formula, space group, system, theory, remark, defect formation energy [eV]
rhombohedral Zn3Ga3Al, "R-3, no. 148", "neutral He_{i} center, 28-atom cell, from the pure elements", DFT-PBEsol, -, 2.02
monoclinic In2Ga2Al3N7, "Cm, no. 8", "neutral Ga_{Al} center (site 1 of 3), 28-atom cell, from the pure elements", DFT-r2SCAN, -, 2.00
In2Al2AsSb3, P1, "neutral Al vacancy (next to 2 As and 2 Sb), 32-atom cell, from the pure elements", rev-vdW-DF2, doubtful: it includes the strain energy of another functional's geometry, 2.46
trigonal Ba2Sr7, "P-31m, no. 162", "neutral Ba_{Sr} center (next to 6 Ba and 6 Sr), 27-atom cell, Ba-rich", PBEsol+D3, doubtful: it includes the strain energy of another functional's geometry, 0.20
tetragonal Ca2MgPt4Al3, "P-4m2, no. 115", "neutral V_{Ca} center, 40-atom cell, from the pure elements", DFT-PBEsol, -, 3.23
orthorhombic Y5Rh2Sn, "Fmmm, no. 69", "neutral V_{Sn} center, 32-atom cell, from the pure elements", PET-OMAD-S (machine-learned potential), -, 2.82
rhombohedral Pb2CdSnTe4, "R3m, no. 160", "neutral Pb_{Te} center (next to 3 Pb and 3 Sn), 32-atom cell, from the pure elements", PET-MAD-S 1.6 (machine-learned potential), -, 1.75
tetragonal Ca4GaSb, "P4/mmm, no. 123", "neutral V_{Sb} center, 24-atom cell, from the pure elements", DFT-HSE06, doubtful: it includes the strain energy of another functional's geometry, 3.93
rhombohedral ordered MgSe0.5Te0.5, "R3m, no. 160", "neutral V_{Se} center, 52-atom cell, from the pure elements", DFT-PBEsol, -, 3.98
orthorhombic Ge7C, "Imm2, no. 44", "neutral V_{Ge} center (site 7 of 7), 32-atom cell, Ge-rich", DFT-PBEsol, doubtful, 0.97
cubic ThS2, "Fm-3m, no. 225", "neutral V_{Th} center, 48-atom cell, S-rich", N12, -, 5.24
monoclinic Zr4NbCN4, "Cm, no. 8", "neutral N_{i} center, 30-atom cell, from the pure elements", BEEF-vdW, doubtful: it includes the strain energy of another functional's geometry, 2.73
ScPtGa, P-6m2, "neutral B interstitial, 36-atom cell, from the pure elements", r2SCAN+rVV10, "doubtful: the cells may differ in a second way, such as a distortion that only some of them made, so their differences needn't come from the stated change", -0.08
HfFe6Ga6, Immm, "neutral Ga vacancy (site 3 of 3), 26-atom cell, from the pure elements", PET-OMat-S (machine-learned potential), -, 2.30
MgYPt6, P4/mmm, "neutral Y-on-Pt antisite (next to 4 Mg and 8 Pt), 32-atom cell, from the pure elements", DFT-PBEsol, -, -1.23
hexagonal Zr5Sn3C, "P6_3/mcm, no. 193", "neutral Sn_{Zr} center (8-fold site), 36-atom cell, from the pure elements", PET-MAD-S 1.6 (machine-learned potential), -, 1.49